r²SCAN gives a carbon divacancy (VC–VC) in 4H-SiC (both on k sites of C, spin moment 0 μB in charge state 0 and 1 μB in charge state -1) (remark: such values missed their lab check) an energy released on relaxing charge state 0 from the equilibrium geometry of charge state -1 to its own of 0.43 eV, a Huang–Rhys factor on the q = 0 potential energy surface, starting from the q = -1 structure of 10, an energy of the effective phonon mode at charge 0, 1D configuration coordinate for the 0/-1 transition of 36 meV, an energy released on relaxing charge state -1 from the equilibrium geometry of charge state 0 to its own of 0.39 eV, a Huang–Rhys factor on the q = -1 potential energy surface, starting from the q = 0 structure of 9.5 and an energy of the effective phonon mode at charge -1, 1D configuration coordinate for the 0/-1 transition of 35 meV.
HISS predicts that an As-on-O substitution (AsO) in beta-Ga$_{2}$O$_{3}$ (O site in a shell of 4 Ga, mean radius 2.01 Å, charge states +4 and +3 with net moments of 1 μB and 0 μB respectively) (remark: it has rearranged away from the named sites; one charge is never the lowest (negative U); an unsure charge correction; such values missed their lab check) has an energy released on relaxing charge state +4 from the equilibrium geometry of charge state +3 to its own of 1.71 eV and an energy released on relaxing charge state +3 from the equilibrium geometry of charge state +4 to its own of 1.66 eV.
r²SCAN gives a Bi-on-In substitution (BiIn) in bixbyite In$_{2}$O$_{3}$ (on In bonded to 6 O at 2.19 Å on average, magnetization 0 μB per cell at charge +2 and 1 μB per cell at charge +1, not the lowest-energy form at charge +2) (remark: such values missed their lab check) an energy released on relaxing charge state +2 from the equilibrium geometry of charge state +1 to its own of 0.80 eV, a Huang–Rhys factor on the q = +2 potential energy surface, starting from the q = +1 structure of 15, an energy of the effective phonon mode at charge +2, 1D configuration coordinate for the +2/+1 transition of 51 meV and an energy of the effective phonon mode at charge +1, 1D configuration coordinate for the +2/+1 transition of 46 meV.
DD-r2SCAN gives a Mn-on-La substitution (MnLa) in A-type La$_{2}$O$_{3}$ (total spin moment of 4 μB in the 0 charge state and 5 μB in the -1 charge state) (remark: such values missed their lab check) an energy released on relaxing charge state 0 from the equilibrium geometry of charge state -1 to its own of 1.88 eV and an energy released on relaxing charge state -1 from the equilibrium geometry of charge state 0 to its own of 2.58 eV.
DD-r2SCAN predicts that a W-on-Hf substitution (WHf) in monoclinic HfO$_{2}$ in P2$_{1}$/c (total spin moment of 2 μB in the 0 charge state and 3 μB in the -1 charge state) (remark: such values missed their lab check) has an energy released on relaxing charge state 0 from the equilibrium geometry of charge state -1 to its own of 1.43 eV, a Huang–Rhys factor on the q = 0 potential energy surface, starting from the q = -1 structure of 38, an energy of the effective phonon mode at charge 0, 1D configuration coordinate for the 0/-1 transition of 33 meV, an energy released on relaxing charge state -1 from the equilibrium geometry of charge state 0 to its own of 1.44 eV, a Huang–Rhys factor on the q = -1 potential energy surface, starting from the q = 0 structure of 48 and an energy of the effective phonon mode at charge -1, 1D configuration coordinate for the 0/-1 transition of 26 meV.
r²SCAN gives a P monovacancy (VP) in InP (total spin moment of 1 μB in the +2 charge state and 0 μB in the +1 charge state) (remark: one charge is never the lowest (negative U); one charge would lose its carrier to a band; from an extrapolated curve; such values missed their lab check) an energy released on relaxing charge state +2 from the equilibrium geometry of charge state +1 to its own of 0.51 eV.
HSE predicts that a gallium–nitrogen divacancy (VGa–VN) in GaN (total spin moment of 1 μB in the -1 charge state and 0 μB in the -2 charge state) (remark: such values missed their lab check) has an energy released on relaxing charge state -1 from the equilibrium geometry of charge state -2 to its own of 0.54 eV, a Huang–Rhys factor on the q = -1 potential energy surface, starting from the q = -2 structure of 13, an energy of the effective phonon mode at charge -1, 1D configuration coordinate for the -1/-2 transition of 35 meV, an energy released on relaxing charge state -2 from the equilibrium geometry of charge state -1 to its own of 0.65 eV, a Huang–Rhys factor on the q = -2 potential energy surface, starting from the q = -1 structure of 15 and an energy of the effective phonon mode at charge -2, 1D configuration coordinate for the -1/-2 transition of 39 meV.
HISS gives C on O's site in alpha-quartz SiO2 in P3221 (net spin 1 μB at charge +1 and 2 μB at charge 0, in a metastable form at charge +1) (remark: one charge is never the lowest (negative U); such values missed their lab check) an energy released on relaxing charge state +1 from the equilibrium geometry of charge state 0 to its own of 1.22 eV, a Huang–Rhys factor on the q = +1 potential energy surface, starting from the q = 0 structure of 25, an energy of the effective phonon mode at charge +1, 1D configuration coordinate for the +1/0 transition of 40 meV, an energy released on relaxing charge state 0 from the equilibrium geometry of charge state +1 to its own of 1.34 eV, a Huang–Rhys factor on the q = 0 potential energy surface, starting from the q = +1 structure of 25 and an energy of the effective phonon mode at charge 0, 1D configuration coordinate for the +1/0 transition of 46 meV.
HISS gives P on O's site in InGaZnO4 in P2/m (with its cations ordered, on the O site with 3 In + 1 Zn neighbours at a mean 2.12 Å, net spin 0 μB at charge +7 and 1 μB at charge +6, in a metastable form at charge +7) (remark: it has rearranged away from the named sites; one charge is never the lowest (negative U); an unsure charge correction; from an extrapolated curve; such values missed their lab check) an energy released on relaxing charge state +6 from the equilibrium geometry of charge state +7 to its own of 1.63 eV.
HISS gives interstitial Ir in zinc-blende GaAs in F-43m (net spin 1 μB at charge 0 and 0 μB at charge -1) (remark: such values missed their lab check) an energy released on relaxing charge state 0 from the equilibrium geometry of charge state -1 to its own of 0.21 eV, a Huang–Rhys factor on the q = 0 potential energy surface, starting from the q = -1 structure of 21, an energy of the effective phonon mode at charge 0, 1D configuration coordinate for the 0/-1 transition of 10 meV, an energy released on relaxing charge state -1 from the equilibrium geometry of charge state 0 to its own of 0.31 eV, a Huang–Rhys factor on the q = -1 potential energy surface, starting from the q = 0 structure of 25 and an energy of the effective phonon mode at charge -1, 1D configuration coordinate for the 0/-1 transition of 12 meV.
HSE predicts that a Co-on-Si substitution (CoSi) in zinc-blende Si$_{0.5}$Ge$_{0.5}$ in F-43m (ordered compound, not a random alloy, M$_{tot}$(q = 0) = 1 μB, M$_{tot}$(q = -1) = 2 μB) (remark: may be a broken-symmetry spin state; such values missed their lab check) has an energy released on relaxing charge state 0 from the equilibrium geometry of charge state -1 to its own of 0.06 eV, a Huang–Rhys factor on the q = 0 potential energy surface, starting from the q = -1 structure of 4.8, an energy of the effective phonon mode at charge 0, 1D configuration coordinate for the 0/-1 transition of 13 meV, an energy released on relaxing charge state -1 from the equilibrium geometry of charge state 0 to its own of 0.08 eV, a Huang–Rhys factor on the q = -1 potential energy surface, starting from the q = 0 structure of 6.0 and an energy of the effective phonon mode at charge -1, 1D configuration coordinate for the 0/-1 transition of 14 meV.
HSE predicts that Pd at a substitutional site (PdSi) in Si (total spin moment of 1 μB in the +1 charge state and 0 μB in the 0 charge state) (remark: the spin is unsure; such values missed their lab check) has an energy released on relaxing charge state +1 from the equilibrium geometry of charge state 0 to its own of 0.16 eV, a Huang–Rhys factor on the q = +1 potential energy surface, starting from the q = 0 structure of 13, an energy of the effective phonon mode at charge +1, 1D configuration coordinate for the +1/0 transition of 13 meV, an energy released on relaxing charge state 0 from the equilibrium geometry of charge state +1 to its own of 0.20 eV, a Huang–Rhys factor on the q = 0 potential energy surface, starting from the q = +1 structure of 11 and an energy of the effective phonon mode at charge 0, 1D configuration coordinate for the +1/0 transition of 18 meV.
HSE predicts that Hg at a substitutional site (HgC) in cubic diamond (C) (total spin moment of 3 μB in the +1 charge state and 2 μB in the 0 charge state) (remark: the spin is unsure; such values missed their lab check) has an energy released on relaxing charge state +1 from the equilibrium geometry of charge state 0 to its own of 0.14 eV, a Huang–Rhys factor on the q = +1 potential energy surface, starting from the q = 0 structure of 3.8, an energy of the effective phonon mode at charge +1, 1D configuration coordinate for the +1/0 transition of 38 meV, an energy released on relaxing charge state 0 from the equilibrium geometry of charge state +1 to its own of 0.14 eV, a Huang–Rhys factor on the q = 0 potential energy surface, starting from the q = +1 structure of 3.7 and an energy of the effective phonon mode at charge 0, 1D configuration coordinate for the +1/0 transition of 39 meV.
DD-r2SCAN predicts that an O monovacancy (VO) in corundum (Al$_{2}$O$_{3}$) (total spin moment of 1 μB in the +1 charge state and 0 μB in the 0 charge state) (remark: such values missed their lab check) has an energy released on relaxing charge state +1 from the equilibrium geometry of charge state 0 to its own of 1.75 eV, a Huang–Rhys factor on the q = +1 potential energy surface, starting from the q = 0 structure of 27, an energy of the effective phonon mode at charge +1, 1D configuration coordinate for the +1/0 transition of 57 meV, an energy released on relaxing charge state 0 from the equilibrium geometry of charge state +1 to its own of 1.67 eV, a Huang–Rhys factor on the q = 0 potential energy surface, starting from the q = +1 structure of 27 and an energy of the effective phonon mode at charge 0, 1D configuration coordinate for the +1/0 transition of 56 meV.
HSE gives a C-on-N substitution (CN) in AlN (total spin moment of 1 μB in the 0 charge state and 0 μB in the -1 charge state) (remark: this level is far from its measurements; such values missed their lab check) an energy released on relaxing charge state 0 from the equilibrium geometry of charge state -1 to its own of 0.74 eV, a Huang–Rhys factor on the q = 0 potential energy surface, starting from the q = -1 structure of 11, an energy of the effective phonon mode at charge 0, 1D configuration coordinate for the 0/-1 transition of 60 meV, an energy released on relaxing charge state -1 from the equilibrium geometry of charge state 0 to its own of 0.82 eV, a Huang–Rhys factor on the q = -1 potential energy surface, starting from the q = 0 structure of 11 and an energy of the effective phonon mode at charge -1, 1D configuration coordinate for the 0/-1 transition of 65 meV.
DD-r2SCAN predicts that a Re-on-Zr substitution (ReZr) in baddeleyite (ZrO$_{2}$) (total spin moment of 0 μB in the +3 charge state and 1 μB in the +2 charge state) (remark: such values missed their lab check) has an energy released on relaxing charge state +3 from the equilibrium geometry of charge state +2 to its own of 0.89 eV, a Huang–Rhys factor on the q = +3 potential energy surface, starting from the q = +2 structure of 17, an energy of the effective phonon mode at charge +3, 1D configuration coordinate for the +3/+2 transition of 44 meV, an energy released on relaxing charge state +2 from the equilibrium geometry of charge state +3 to its own of 0.96 eV, a Huang–Rhys factor on the q = +2 potential energy surface, starting from the q = +3 structure of 19 and an energy of the effective phonon mode at charge +2, 1D configuration coordinate for the +3/+2 transition of 44 meV.
DD-r2SCAN predicts that a Fe interstitial ($\mathrm{Fe_{i}}$) in β-Si$_{3}$N$_{4}$ (M$_{tot}$ = 2 μ_B at q = 0, M$_{tot}$ = 3 μ_B at q = -1, metastable state at q = -1) (remark: such values missed their lab check) has an energy released on relaxing charge state 0 from the equilibrium geometry of charge state -1 to its own of 1.67 eV, a Huang–Rhys factor on the q = 0 potential energy surface, starting from the q = -1 structure of 32, an energy of the effective phonon mode at charge 0, 1D configuration coordinate for the 0/-1 transition of 48 meV, an energy released on relaxing charge state -1 from the equilibrium geometry of charge state 0 to its own of 1.27 eV, a Huang–Rhys factor on the q = -1 potential energy surface, starting from the q = 0 structure of 24 and an energy of the effective phonon mode at charge -1, 1D configuration coordinate for the 0/-1 transition of 48 meV.
HSE predicts that Os at a substitutional site (OsGe) in Ge (total spin moment of 0 μB in the 0 charge state and 1 μB in the -1 charge state) (remark: from an extrapolated curve; such values missed their lab check) has an energy released on relaxing charge state -1 from the equilibrium geometry of charge state 0 to its own of 0.10 eV and a Huang–Rhys factor on the q = -1 potential energy surface, starting from the q = 0 structure of 9.0.
HISS gives a Hf monovacancy (VHf) in HfSiO$_{4}$ in I4$_{1}$/amd (total spin moment of 0 μB in the 0 charge state and 1 μB in the -1 charge state) (remark: a lower electronic state was found; one charge is never the lowest (negative U); such values missed their lab check) an energy released on relaxing charge state 0 from the equilibrium geometry of charge state -1 to its own of 3.75 eV and an energy released on relaxing charge state -1 from the equilibrium geometry of charge state 0 to its own of 5.29 eV.